ordered Mg0.25Zn0.75Se in P-43m, no. 215, Fe interstitial, ordered phase of the alloy | DD-RSH-CAM | nearest-neighbour distance d_NN of Fe (neighbour: Se), charge +2: 2.51 Å | nearest-neighbour distance d_NN of Fe (neighbour: Se), charge +1: 2.39 Å